Computed values

* Cp(ads) + O(ads) → cyclo[CCHCHCHCH](ads) + OH(ads) on the Mo(111) surface: harmonic transition-state theory on rev-vdW-DF2 (remark: this method missed its lab check on barriers; the barrier may be far too high, as the path may not begin at the reactant's lowest pose) 200 °C forward rate constant per site at unit coverages, log10(k/s⁻¹) 0.0, 300 °C forward rate constant per site at unit coverages, log10(k/s⁻¹) 2.2, 400 °C forward rate constant per site at unit coverages, log10(k/s⁻¹) 3.8, log10 of the site-normalized backward rate constant in s⁻¹ at unit coverages, 300 °C 6.9
* reaction Al(Me-amd)(CH3)2* → Al(CH3)2* + Me-amd* on Ru(0001), Me-amd: N,N'-dimethylacetamidinate: harmonic transition-state theory on optB88-vdW//rev-vdW-DF2 (remark: the same calculation in rev-vdW-DF2 missed its lab check on barriers; a bond is so stretched that an adsorbate may be little more than its pieces) log₁₀ of the forward rate constant kf (s⁻¹) at 200 °C 10.4, log₁₀ of the forward rate constant kf (s⁻¹) at 300 °C 11.0, log₁₀ of the forward rate constant kf (s⁻¹) at 400 °C 11.4